{"compound": "Pt4Ag2InGa", "space_group": "#123", "method": "PET-MAD-S 1.6 (machine-learned potential)", "volume [Å³/atom]": 16}
{"compound": "Ni2CuAl4", "space_group": "R3m", "method": "EAM (force field)", "remark": "doubtful: it relaxed to a cell whose proportions differ from the given one's by over 8%", "C44 [GPa]": 32.51, "isotropic Poisson ratio (VRH)": 0.325, "longitudinal wave speed c_L in a polycrystal [km/s]": 5.166, "transverse wave speed c_T in a polycrystalline solid [km/s]": 2.628, "Debye temperature (elastic) [K]": 360.2}
{"compound": "Hf4Zn2Cd5", "space_group": "P2/m", "method": "r2SCAN", "DOS near E_F (about ±0.4 eV) [states/eV per atom]": 0.703}
{"compound": "ScV2", "space_group": "#191", "system": "biaxially strained by +2% in the (0001) plane", "method": "r2SCAN", "lattice strain Δd/d_0 of the (0001) planes [%]": -1.364}
{"compound": "PtCu2Al3", "space_group": "#164", "method": "r2SCAN", "cell parameter a [Å]": 4.237, "c [Å]": 5.177, "ρ [g/cm3]": 8.318, "average distance from each atom to its closest neighbor [Å]": 2.544}
{"compound": "Ra4SrTe5", "space_group": "#166", "method": "r2SCAN", "volume [Å³/atom]": 46}
{"compound": "Sc8Pt4Cu2ZnCd", "space_group": "#10", "system": "under biaxial strain of -2.4% in the (001) plane, other dimensions fixed", "method": "HISS", "computed VBM–CBM gap [eV]": 0.0}
{"compound": "PbVF6", "space_group": "#148", "system": "in the unit cell of PbMoF6", "method": "PBEsol", "DOS near E_F (about ±0.2 eV) [states/eV per atom]": 0.943, "spin polarization P close to the Fermi level [%]": 100}